With DFT (r2SCAN), we obtain for a (101)-oriented surface of Sc₂PdIn₈ (P4/mmm) a work function φ of 4.02 eV. Calculations on a (103)-oriented surface of Ta₅Re₃ (P4/mmm) with DFT (r2SCAN) yield a work function φ of 4.47 eV. With DFT (r2SCAN), we obtain for a (12-38)-oriented surface of Ti₃Co₄Zn (R-3m) a work function φ of 3.81 eV. Calculations on a (321)-oriented surface of CsCl-type SrCd with DFT (r2SCAN) yield a work function φ of 2.72 eV. With DFT (r2SCAN), we obtain for a (013)-oriented surface of Ni₂Ru (Immm) a work function φ of 5.07 eV. With DFT (r2SCAN), we obtain for the (101) surface of Nb4NiGe (P4/mcc) (no spin) a work function φ of 4.05 eV. With DFT-PBEsol, we obtain for the (102) surface of TiCuSiAs (P4/nmm) a work function φ of 4.38 eV. Calculations on a (001)-oriented surface of KBaZn₄As₄ (P4/mmm) with r2SCAN+rVV10 yield a work function φ of 2.39 eV. Calculations on a (11-22)-oriented surface of NaCd₂ (P6/mmm) with r2SCAN+rVV10 yield a work function φ of 3.26 eV. Calculations on a (112)-oriented surface of YPt₂B₂C (I4/mmm) with DFT (r2SCAN) yield a work function φ of 4.34 eV. With r2SCAN+rVV10, we obtain for the (11-23) surface of HoAu3Al7 (R-3c) a work function φ of 4.13 eV. Calculations on a (0001)-oriented surface of V₂C (P-3m1) with DFT (r2SCAN) yield a work function φ of 4.77 eV. Calculations on a (21-30)-oriented surface of MgZn2-type TiZn₂ with DFT (r2SCAN) yield a work function φ of 4.17 eV. Calculations on a (010)-oriented surface of SrPd₄As₂ (Cmmm) with DFT (r2SCAN) yield a work function φ of 2.15 eV. With r2SCAN+rVV10, we obtain for a (112)-oriented surface of CaBe2Ge2-type GdIr₂Si₂ a work function φ of 4.33 eV. With DFT (r2SCAN), we obtain for a (101)-oriented surface of SrW₂O₆ (Pnma) a work function φ of 2.24 eV. With DFT (r2SCAN), we obtain for a (10-11)-oriented surface of hexagonal MnSb a work function φ of 4.06 eV. With DFT-PBEsol, we obtain for a (201)-oriented surface of YCuSb₂ (P4/nmm) a work function φ of 4.28 eV. Calculations on a (012)-oriented surface of Ba₂Ga₃Sn (Fmmm) with DFT (r2SCAN) yield a work function φ of 3.19 eV. Calculations on a (102)-oriented surface of BaAg₂Sn₂ (I4/mmm) with DFT (r2SCAN) yield a work function φ of 3.46 eV. With DFT (r2SCAN), we obtain for the (01-18) surface of Sc3S2 (R-3m) a work function φ of 3.05 eV. Calculations on a (31-1)-oriented surface of Ti₂Nb₂C₃ (C2/m) with DFT (r2SCAN) yield a work function φ of 3.97 eV. Calculations on a (10-14)-oriented surface of Gd₂PtAl₆Si₄ (R-3m) with DFT (r2SCAN) yield a work function φ of 4.20 eV. With DFT (r2SCAN), we obtain for a (010)-oriented surface of Ni₂Se (Cmcm) a work function φ of 4.83 eV. Calculations on a (001)-oriented surface of RhSnS (P2₁/c) with DFT (r2SCAN) yield a work function φ of 4.78 eV. With DFT (r2SCAN), we obtain for a (101)-oriented surface of Pr₄Ni₃C₅ (C2/m) (non-spin-polarized) a work function φ of 3.76 eV. With DFT-PBEsol, we obtain for a (112)-oriented surface of ScTi₂Al₅ (P4/mmm) a work function φ of 4.21 eV. With DFT (r2SCAN), we obtain for a (111)-oriented surface of Ta₃Sn (Pm-3n) a work function φ of 4.10 eV. Calculations on a (110)-oriented surface of Mg₂IrAl (F-43m) with DFT (r2SCAN) yield a work function φ of 3.98 eV. With DFT (r2SCAN), we obtain for a (001)-oriented surface of La₄Pb₂O (I4/mmm) a work function φ of 2.65 eV. Calculations on a (010)-oriented surface of Sc₄SiTe₃ (P2/c) with r2SCAN+rVV10 yield a work function φ of 3.52 eV. With DFT (r2SCAN), we obtain for a (101)-oriented surface of GdIr (Cmcm) a work function φ of 3.83 eV.